[DFT-PBE] Lu2NbO8Ta (P2, #3), point defect Va_{Lu}^{×} (site 2 of 2), 24 atoms/cell: total magnetization of the cell = 3.002 μ_B, largest local spin magnetic moment μ_spin = 0.431 μ_B
[optB88-vdW] Pt5S2Se8 (C2/m, #12), ultrathin sheet, 1 ML: cleaving energy = 0.45 J m-2